Simulation summary

Within the study of adsorption in BEEF-vdW (on RPBE's structures), a (112̄1) slab of Pd₃Pt₃GeSb₂ (No. 189) (slab: large) is found to have a Bayesian error estimate σ for the adsorption energy of oxygen (BEEF-vdW) of 0.27 eV, a BEEF-vdW ensemble standard deviation of the OH adsorption energy of 0.29 eV and a BEEF-vdW error estimate for the adsorption energy of O relative to that of OH of 0.09 eV.
Within the study of adsorption in BEEF-vdW (on RPBE's structures), a (1 0 0) slab of Pt₂GaGe (No. 4) is found to have a Bayesian error estimate σ for the adsorption energy of oxygen (BEEF-vdW) of 0.24 eV, a BEEF-vdW ensemble standard deviation of the CO adsorption energy of 0.43 eV and a BEEF-vdW error estimate for the adsorption energy of O relative to that of CO of 0.65 eV.
Within the study of adsorption in BEEF-vdW (on RPBE's structures), a (101̄0) slab of Pd₃Pt₃Pb₂Si (No. 189) (slab: large) is found to have a Bayesian error estimate σ for the adsorption energy of oxygen (BEEF-vdW) of 0.22 eV, a BEEF-vdW ensemble standard deviation of the OH adsorption energy of 0.20 eV and a BEEF-vdW error estimate for the adsorption energy of O relative to that of OH of 0.11 eV.
A (101̄4) slab of Sc₂GeS (No. 166) was studied in the study of adsorption in BEEF-vdW (on RPBE's structures), where its Bayesian error estimate σ for the adsorption energy of oxygen (BEEF-vdW) equals 0.29 eV.
Within the study of adsorption in BEEF-vdW (on RPBE's structures), a (0001) slab of Hf₂Zr₂Pb₂C₃ (No. 164) (slab: large) is found to have a Bayesian error estimate σ for the adsorption energy of oxygen (BEEF-vdW) of 0.26 eV.
Within the study of adsorption in BEEF-vdW (on RPBE's structures), a (2 4 1̄) slab of Ag₈MgAl₇O₁₆ (No. 12) is found to have a Bayesian error estimate σ for the adsorption energy of oxygen (BEEF-vdW) of 0.15 eV, a BEEF-vdW ensemble standard deviation of the OOH adsorption energy of 0.33 eV and a BEEF-vdW error estimate for the adsorption energy of O relative to that of OOH of 0.28 eV.
Within the study of adsorption in BEEF-vdW (on RPBE's structures), a (0 1 1) slab of Fe3C-type Pt₃Si is found to have a Bayesian error estimate σ for the adsorption energy of oxygen (BEEF-vdW) of 0.22 eV, a Bayesian error estimate σ for the adsorption energy of carbon (BEEF-vdW) of 0.31 eV and a spread of the difference between the C* and O* binding energies across the BEEF-vdW ensemble of 0.45 eV.
Within the study of adsorption in BEEF-vdW (on RPBE's structures), a (0 0 1) slab of PbLa₂Sb₂Te₂Se (No. 129) (slab: large) is found to have a Bayesian error estimate σ for the adsorption energy of oxygen (BEEF-vdW) of 0.46 eV.
The (0001) surface of Sc3HfHgB7 (P-31m) (slab: large) was studied in the study of adsorption in BEEF-vdW (on RPBE's structures), where its Bayesian error estimate σ for the adsorption energy of oxygen (BEEF-vdW) equals 0.25 eV.
The (0001) surface of FeIr3 (P63/mmc) (slab: large) was studied in the study of adsorption in BEEF-vdW (on RPBE's structures), where its Bayesian error estimate σ for the adsorption energy of oxygen (BEEF-vdW) equals 0.14 eV.
Within the study of adsorption in BEEF-vdW (on RPBE's structures), a (0001) slab of CoNi (No. 166) (slab: large) is found to have a Bayesian error estimate σ for the adsorption energy of oxygen (BEEF-vdW) of 0.19 eV.
A (0001) slab of RbTa₈C₄Se₈ (No. 164) (slab: large) was studied in the study of adsorption in BEEF-vdW (on RPBE's structures), where its Bayesian error estimate σ for the adsorption energy of oxygen (BEEF-vdW) equals 0.13 eV.